DFT results

At the r2SCAN+rVV10 level, Re2Os3Ag (P-6m2) shows a crystal density of 19.87 g cm⁻³, a signed distance to the hull of all other phases (positive above) of 155 meV/atom, a cohesive energy E_c of 7.41 eV atom⁻¹ and a DOS at the Fermi level of 0.40 per eV per atom. According to r2SCAN+rVV10, NaSn₂As₂ (R3̄m) has a crystal density of 5.35 g cm⁻³, a signed distance to the hull of all other phases (positive above) of -24 meV/atom, a cohesive energy E_c of 3.16 eV atom⁻¹ and a DOS at the Fermi level of 0.30 per eV per atom.